With r²SCAN, we obtain for the (112) surface of PtCu2Au5 [P4/mmm] a surface energy of 1.12 J/m2. With learned potential, on a structure that it relaxed and DFT didn't, we obtain for the (001) surface of TaWAu [P4/nmm] an adsorption energy of H by a learned potential, on a structure that it relaxed and DFT didn't of -0.14 eV. Calculations on NbO3Rb2 [C2/m] with HSE06 yield a calculated least direct gap of 2.04 eV. Calculations on an Ir8O30Rb15Sc7(010) slab [C2/m] with r²SCAN yield an ionization potential of 2.05 eV. Calculations on Ba16Cu7LaO48TaTe7 [Cmmm] with r2SCAN+U (remark: the magnetic order is undecided) yield a magnetic moment of 0.01 μB/atom. Calculations on CaAu3Si [P4/nmm] with r²SCAN yield a volume of 20.4 Å³/atom. Calculations on an As4GaIn3Te4Zn4(20-1) slab [P1] with r2SCAN+rVV10 yield a surface energy of 0.59 J/m2. With r²SCAN, we obtain for Hg3Mg5 [P6_3/mcm] a calculated band gap of 0.00 eV. Experimentally, it has a band gap of 0 eV (hP16 (Mn5Si3 type), a metal, no gap).